crystal & symmetry & case & functional & remark & energy of occupied surface states above the valence band maximum [eV] & mean in-plane tensile surface stress [N/m] \\
\hline
Nd$_{2}$HgO$_{4}$ (001) & C2/m & outermost layer O, subsurface Hg & r²SCAN & 4f levels left out & 0.16 & 0.8 \\
Ba2ZrF8 & Pnma & (001) surface, ending in F over 2 F & r²SCAN & - & 0.76 & 1.1 \\
O-form phosphorus pentoxide (110) & - & outermost layer O, subsurface O and P & r²SCAN & - & 1.80 & 0.1 \\
Bi$_{3}$InS$_{6}$ (110) & Cmc2$_{1}$ & outermost layer S, subsurface Bi & r2SCAN+rVV10 & - & 0.15 & 0.1 \\